Calculated properties

Q: What does PET-OMat-S (machine-learned potential) give for neutral V(Ir) in Sc2IrPd3Si4 in P-4m2, No. 115 (40-atom cell, from the pure elements)?
A: The formation energy E_f is 2.40 eV.

Task: estimate the DFT-PBEsol result for neutral V(In) in ordered CuIn0.5Al0.5O2 in C2/m, No. 12 (32-atom cell, from the pure elements).
Answer: formation energy E_f 4.80 eV